crystal, case, functional, remark, result
interstitial H near the interface of Si3N4 on the polar faces of Al0.25Ga0.75N, "2.0 Å into the amorphous Si3N4 from interface 2, the N face, (000-1), of Al0.25Ga0.75N against Si3N4, bonded to 1 N at charge +1, bonded to 1 N at charge -1", HSE06 hybrid DFT, "one site in one model; a metastable level; the defect moves or rebonds away from this site; the H stays a proton, with its electrons on the stack's own atoms; this method missed its lab check; includes rebonding", "ε_vert(0→+1) − E_VBM(Al0.25Ga0.75N) 2.18 eV; E(q = +1, geometry of q = 0) − E(q = +1, relaxed geometry) 1.41 eV; mass-weighted structural difference between the equilibrium geometries in charge states +1 and 0 3.1 amu^½ Å"
vacancy on the Ga site near the interface of SiO2 on both polar surfaces of Al0.25Ga0.75N, "1.2 Å into the Al0.25Ga0.75N from interface 2, the N face, (000-1), of Al0.25Ga0.75N against SiO2, at a site bonded to 4 N", HSE06 hybrid DFT, one site in one model; includes a wider rearrangement of the stack; not converged with the cell's size; this method missed its lab check, "ε_vert(+2→+1) − E_VBM(Al0.25Ga0.75N) 3.20 eV; E(q = +1, geometry of q = +2) − E(q = +1, relaxed geometry) 1.34 eV; ε_vert(+1→+2) − E_VBM(Al0.25Ga0.75N) 0.53 eV; E(q = +2, geometry of q = +1) − E(q = +2, relaxed geometry) 1.34 eV; mass-weighted structural difference between the equilibrium geometries in charge states +2 and +1 4.5 amu^½ Å"